{"formula": "amorphous InGaZnO_x (In/Ga/Zn molar ratio 1/2/1)", "case": "O atom (bonded to 1 Ga and 2 Zn; 3.05 Å from the defect) at an O vacancy (charge 0; the missing O was bonded to 2 Ga and 1 Zn; nearest metals Ga at 1.5 Å, Ga at 1.6 Å, Zn at 2.1 Å, Zn at 3.4 Å and Ga at 3.5 Å)", "xc": "HSE06 on r2SCAN geometries", "remark": "such values missed their lab check; a learned potential made the glass", "¹⁷O quadrupolar coupling constant C_Q [MHz]": 5.17}
{"formula": "amorphous InGaZnO4", "case": "O atom (bonded to 1 Ga and 2 Zn; 2.98 Å from the defect) at an O vacancy holding one H (charge -1; as H on metal; the missing O was bonded to 2 In, 1 Ga and 1 Zn; nearest metals Zn at 1.6 Å, Ga at 2.2 Å, In at 2.4 Å, Ga at 3.1 Å and In at 3.3 Å)", "xc": "DFT-r2SCAN", "remark": "such values missed their lab check; a learned potential made the glass; metals trap two of the electrons, and in HSE06 such forms are almost never as stable as charge +1", "¹⁷O quadrupolar coupling constant C_Q [MHz]": 5.22, "η_Q": 0.56}
{"formula": "amorphous InGaZnO_x (In/Ga/Zn molar ratio 5/1/3)", "case": "O atom (bonded to 3 In at 2.06 to 2.13 Å), defect-free, melt-quenched sample 3", "xc": "LAK on r2SCAN geometries", "remark": "such values missed their lab check; a learned potential made the glass", "¹⁷O quadrupolar coupling constant C_Q [MHz]": 4.50}
{"formula": "amorphous InGaZnO_x (In/Ga/Zn molar ratio 1/3/6)", "case": "O atom (bonded to 1 In, 1 Ga and 1 Zn at 1.80 to 2.14 Å), defect-free, melt-quenched sample 2", "xc": "LAK on r2SCAN geometries", "remark": "such values missed their lab check; a learned potential made the glass", "¹⁷O quadrupolar coupling constant C_Q [MHz]": 5.01}
{"formula": "amorphous InGaZnO_x (In/Ga/Zn molar ratio 2/1/1)", "case": "O atom (bonded to 3 In and 1 Zn; 2.87 Å from the defect) at interstitial H (charge -1; as a hydroxyl; nearest metals In at 2.6 Å, In at 2.6 Å, Ga at 2.6 Å, In at 3.0 Å and In at 3.1 Å)", "xc": "DFT-r2SCAN", "remark": "such values missed their lab check; a learned potential made the glass; it may ionize in a larger cell; metals trap two of the electrons, and in HSE06 such forms are almost never as stable as charge +1; includes a lasting rearrangement of the glass", "¹⁷O quadrupolar coupling constant C_Q [MHz]": -1.05, "η_Q": 0.19}
{"formula": "amorphous InGaZnO_x (In/Ga/Zn molar ratio 3/1/2)", "case": "O atom (bonded to 2 In and 1 Ga; 3.59 Å from the defect) at interstitial H (charge +1; as a hydroxyl; nearest metals In at 2.5 Å, Zn at 2.5 Å, Zn at 2.5 Å, Ga at 2.7 Å and Ga at 3.0 Å)", "xc": "HSE06 on r2SCAN geometries", "remark": "such values missed their lab check; a learned potential made the glass", "¹⁷O quadrupolar coupling constant C_Q [MHz]": 6.13}
{"formula": "amorphous InGaZnO_x (In/Ga/Zn molar ratio 2/1/3)", "case": "O atom (bonded to 3 In and 1 Zn at 2.07 to 2.24 Å), defect-free, melt-quenched sample 1", "xc": "r2SCAN with semicore states", "remark": "such values missed their lab check; a learned potential made the glass", "¹⁷O quadrupolar coupling constant C_Q [MHz]": 3.03}
{"formula": "amorphous In-Ga-O with In:Ga = 1:5", "case": "O atom (bonded to 1 In and 2 Ga; 2.97 Å from the defect) at interstitial H (charge +1; as a hydroxyl; nearest metals Ga at 2.4 Å, Ga at 2.5 Å, In at 2.7 Å, Ga at 2.8 Å and Ga at 3.0 Å)", "xc": "DFT-r2SCAN", "remark": "such values missed their lab check; a learned potential made the glass", "¹⁷O quadrupolar coupling constant C_Q [MHz]": 5.55, "η_Q": 0.16}
{"formula": "amorphous In-Ga oxide (In:Ga = 1:2)", "case": "O atom (bonded to 2 In and 2 Ga; 3.49 Å from the defect) at interstitial H (charge -1; as a hydroxyl; nearest metals Ga at 2.5 Å, In at 2.6 Å, Ga at 2.7 Å, In at 2.7 Å and In at 3.5 Å)", "xc": "DFT-r2SCAN", "remark": "such values missed their lab check; a learned potential made the glass; metals trap two of the electrons, and in HSE06 such forms are almost never as stable as charge +1; includes a lasting rearrangement of the glass", "¹⁷O quadrupolar coupling constant C_Q [MHz]": -2.10, "η_Q": 0.86}
{"formula": "amorphous InGaZnO_x (In/Ga/Zn molar ratio 5/1/6)", "case": "O atom (bonded to 2 In and 1 Zn at 1.95 to 2.07 Å), defect-free, melt-quenched sample 1", "xc": "DFT-r2SCAN", "remark": "such values missed their lab check; a learned potential made the glass", "¹⁷O quadrupolar coupling constant C_Q [MHz]": 3.85, "η_Q": 0.48}
{"formula": "amorphous In-Ga-Zn oxide (In:Ga:Zn = 1:3:2)", "case": "O atom (bonded to 2 Ga and 1 Zn; 2.74 Å from the defect) at an O vacancy (charge 0; the missing O was bonded to 1 In and 3 Ga; nearest metals Ga at 1.4 Å, Ga at 1.5 Å, Ga at 2.4 Å, In at 2.4 Å and Ga at 3.2 Å)", "xc": "HSE06 on r2SCAN geometries", "remark": "such values missed their lab check; a learned potential made the glass", "¹⁷O quadrupolar coupling constant C_Q [MHz]": -6.03}
{"formula": "amorphous In-Zn-O with In:Zn = 5:1", "case": "O atom (bonded to 3 In; 2.86 Å from the defect) at an O vacancy holding two H (charge 0; as two H on metals; the missing O was bonded to 3 In; nearest metals In at 2.0 Å, In at 2.1 Å, In at 2.3 Å, In at 2.8 Å and In at 3.3 Å)", "xc": "LAK on r2SCAN geometries", "remark": "such values missed their lab check; a learned potential made the glass", "¹⁷O quadrupolar coupling constant C_Q [MHz]": 5.28}